[r²SCANh] MgBe₁₅Se₈S₈ [Fmm2, orthorhombic]: net moment = 0.00 μB/atom
[the study of a defect (r²SCAN, along one configuration coordinate)] cubic MgO₂, phosphorus replacing oxygen (P_{O}): width of the defect's emission band at half its height, at 300 K = 0.68 eV, defect's Huang-Rhys factor = 24.3
[HSEsol] Cd₂OTe [I4̄2d, tetragonal]: net moment = 0.00 μB/atom
[r²SCAN+rVV10] ZrSe5 [Cmcm]: elongation of the equilibrium shape = 1.38, flatness of the equilibrium shape = 3.08, share of the equilibrium shape on its main form of face = 54 %, mean surface energy of the equilibrium shape = 0.29 J/m², formation energy of a 5 nm particle = -0.712 eV per atom, sphericity of the equilibrium shape = 0.716
[r²SCAN+rVV10] Li9Mg3Zn2 [Immm] (remark: with most of the surface rearranged): elongation of the equilibrium shape = 1.04, flatness of the equilibrium shape = 1.01, share of the equilibrium shape on its main form of face = 26 %, mean surface energy of the equilibrium shape = 0.683 J/m², formation energy of a 5 nm particle = 0.056 eV per atom, sphericity of the equilibrium shape = 0.96
[r2SCAN] ordered Sn₀.₅Ge₀.₅O₂ [P2₁/c, monoclinic]: energy of formation = -1.81 eV/atom
[HSE06] ordered Ga₀.₂₅Al₀.₇₅N [Pm, monoclinic]: least vertical distance from the electrons' band to the next, near its edge, in HSE06, up to 5 eV = 1.82 eV
[r²SCAN+rVV10] Ni5SbSe2 [I4/mmm]: volume = 15.2 Å³/atom
[r2SCAN] Ti₅GaSb₂ [I4/mcm, tetragonal]: density = 6.51 g/cm³, energy above competing phases = -43 meV/atom, cohesive energy = 4.54 eV/atom, states at Fermi level = 0.65 per eV per atom
[r2SCAN] Pd₄S [P4̄2₁c, tetragonal]: shear modulus = 39 GPa, Young's modulus = 108 GPa
[HSE06, of the electrons alone, at long wavelengths] Zn₂GeO₄ [P4₁22, tetragonal]: birefringence = 0.001, refractive index = 1.920; vs measured: Zn2GeO4 (R-3): refractive index 1.802 (at 589 nm, greatest principal value)
[r2SCAN] MgIn2GeN4 [Pmn21], (100) surface: surface energy = 1.68 J/m2
[r²SCAN+rVV10] VIn₃₁Sn₁₆Se₁₆ [P2, monoclinic], (010) face (remark: may be polar): surface energy = 0.57 J/m2
[r²SCAN+rVV10] Ba₂SiSe₄ [P2₁/m, monoclinic], (101̄) face: surface energy = 0.36 J/m2
[the study of a molecule's splitting in DFT (r²SCAN, on a path from the gas that only a learned potential relaxed)] Y₂Ir₃Ge₅ [Ibam, orthorhombic], (101) face (remark: on (101)): barrier to splitting gaseous H2 in r2SCAN = 0 eV
[r²SCAN+rVV10] Pd₂Se₃ [Pmmn, orthorhombic]: density = 6.38 g/cm³, energy above competing phases = 74 meV/atom, cohesive energy = 3.67 eV/atom, states at Fermi level = 0.13 per eV per atom
[r2SCAN] LaCu₃Ni₄O₁₂ [Im3̄, cubic], neutral missing oxygen atom (V_{O}): change of the net moment by a vacancy = 0.00 μB
[r²SCAN+rVV10] Ag4P2S7 [C2/c]: density = 4.43 g/cm³, energy above competing phases = -5 meV/atom, cohesive energy = 3.43 eV/atom; vs measured: density 4.36 g/cm³ (monoclinic, X-ray density, X-ray diffraction)
[r2SCAN] Ir₂Al₃ [P3̄m1, trigonal], (0001) face: work function = 4.55 eV
[r2SCAN] Al3BC [P63/mmc]: volume = 12.0 Å³/atom
[r²SCAN+rVV10] ordered Mg₀.₂₅Hg₀.₅Zn₀.₂₅Te [I4̄, tetragonal]: shear modulus = 15 GPa, Young's modulus = 41 GPa
[r2SCAN] Nd3TlN [Pm-3m]: volume = 25.3 Å³/atom
[r2SCAN] La₂IrCu₃ [Fmmm, orthorhombic], (110) face: surface energy = 1.02 J/m2
[PBEsol] La₄GeSe₃ [I4/mmm, tetragonal], (100) face: surface energy = 0.63 J/m2
[HSE06] Li₃Zn₂SbO₆ [C2/m, monoclinic]: volume = 9.6 Å³/atom
[rev-vdW-DF2] Si15AsF64 [P-43m]: theoretical band gap = 0.67 eV
[r²SCAN+rVV10] Ti₃N₂ [R3̄c, rhombohedral]: net moment = 0.00 μB/atom
[DD-r²SCANH with spin-orbit coupling] ZnAlAsS [Pca2₁, orthorhombic]: theoretical band gap = 3.32 eV
[r2SCAN] MgTiN2 [I41/amd]: bulk modulus = 231 GPa
[the study of a defect (r²SCAN+rVV10, against HSE06's band edges, with one trapped carrier's self-interaction removed)] ordered CdTe₀.₅Se₀.₅ [P4̄m2, tetragonal], thallium replacing cadmium (Tl_{Cd}): defect's formation energy in mid-gap, under the growth that favours it = 0.44 eV
[HSEsol] AgCd₈In₁₅Br₃₂ [Cm, monoclinic]: theoretical band gap with spin-orbit coupling = 2.49 eV, density = 4.91 g/cm³, energy above competing phases = 29 meV/atom
[PBEsol] SrRh₃Sb₂ [C2/m, monoclinic]: bulk modulus = 126 GPa